Computed values

hydroxylated monoclinic HfO2(-111), with 2.3 terminal OH and 2.3 bridging OH per nm², O atom (bonded to 2 O) of intact adsorbed O3, coverage 0.76 per nm²
functional: r2SCAN+rVV10
shortest O–O bond length: 1.26 angstrom
d_max(O–O): 1.31 angstrom
height above the topmost non-hydrogen atom of the adsorbate-free surface: 1.2 angstrom